First-principles data

Calculations on MnIr2 [Cmmm] (+1.2% [010] uniaxial strain) with SevenNet-l3i5 (machine-learned potential) yield a lowest optical phonon at the zone centre (negative if imaginary) of 85.40 cm⁻¹.
With GGA-PBEsol, we obtain for Cu4InSn [F-43m] a bulk modulus of 114 GPa.